DFT results

short-circuited SrRuO3/PbTiO3/SrRuO3 (001) capacitor with a tetragonal P4mm film and SrO-terminated electrodes, 17 cation planes thick, ending in TiO2, cubic perovskite SrRuO3 strained to fit the film, abrupt single-domain model, with Hf in place of all the outermost cations at its top interface, polarized toward the top interface, planes counted from the interface that the polarization points away from | r2SCAN+rVV10 (remark: not checked against measurements) | average cation charge from Bader analysis in cation layer 1 2.30 e | average cation charge from Bader analysis in cation layer 2 1.44 e | average cation charge from Bader analysis in cation layer 3 2.31 e | average cation charge from Bader analysis in cation layer 4 1.44 e | average cation charge from Bader analysis in cation layer 5 2.31 e | average cation charge from Bader analysis in cation layer 6 1.44 e
a shorted capacitor of tetragonal (P4mm) BaTiO3 (001) between RuO2-ended SrRuO3(001) electrodes, 17 cation planes thick, ending in BaO, cubic perovskite SrRuO3 strained to fit the film, abrupt single-domain model, planes counted from the interface that the polarization points away from | r2SCAN+rVV10 (remark: not checked against measurements) | average cation charge from Bader analysis in cation layer 1 1.57 e | average cation charge from Bader analysis in cation layer 2 2.29 e | average cation charge from Bader analysis in cation layer 3 1.56 e | average cation charge from Bader analysis in cation layer 4 2.30 e | average cation charge from Bader analysis in cation layer 5 1.56 e | average cation charge from Bader analysis in cation layer 6 2.30 e
parallel-plate capacitor of wurtzite-type Al0.67Sc0.33N(0001) with both Ir(110) plates grounded, fcc iridium constrained to the film's in-plane cell, ordered alloy 8 cationic layers thick with minority cations along zigzag chains, one domain, sharp interfaces, polarization directed away from the electrode next to the first layer | r2SCAN+rVV10 (remark: not checked against measurements) | average cation charge from Bader analysis in cation layer 1 2.21 e | average cation charge from Bader analysis in cation layer 2 2.23 e | average cation charge from Bader analysis in cation layer 3 2.22 e | average cation charge from Bader analysis in cation layer 4 2.22 e | average cation charge from Bader analysis in cation layer 5 2.22 e | average cation charge from Bader analysis in cation layer 6 2.22 e
a shorted capacitor of polar (Pca21) Hf0.5Zr0.5O2 (001) between Ti-ended TiN(111) electrodes, 8 cation planes thick, ordered alloy, rock-salt TiN strained to fit the film, abrupt single-domain model, polarization counted from cubic fluorite, polarized from bottom to top, with one O vacancy between cation planes 1 and 2 from the bottom, on a site that is fourfold in the bulk, one per 79 Å², neutral cell, planes counted from the interface that the polarization points away from | r2SCAN+rVV10 (remark: not checked against measurements; the film became distorted at an interface) | average cation charge from Bader analysis in cation layer 1 2.06 e | average cation charge from Bader analysis in cation layer 2 2.59 e | average cation charge from Bader analysis in cation layer 3 2.67 e | average cation charge from Bader analysis in cation layer 4 2.67 e | average cation charge from Bader analysis in cation layer 5 2.67 e | average cation charge from Bader analysis in cation layer 6 2.63 e
MFM capacitor at V = 0 (film: Pca21 Hf0.5Zr0.5O2 (001), both electrodes: W (110)), 8 cation planes thick, ordered alloy, bcc W strained to fit the film, abrupt single-domain model, polarization counted from cubic fluorite, with La in place of all the outermost cations and 1/2 O removed for each outermost cation at its top interface, polarized toward the top interface, planes counted from the interface that the polarization points away from | r2SCAN+rVV10 (remark: not checked against measurements) | average cation charge from Bader analysis in cation layer 1 2.44 e | average cation charge from Bader analysis in cation layer 2 2.67 e | average cation charge from Bader analysis in cation layer 3 2.67 e | average cation charge from Bader analysis in cation layer 4 2.67 e | average cation charge from Bader analysis in cation layer 5 2.67 e | average cation charge from Bader analysis in cation layer 6 2.67 e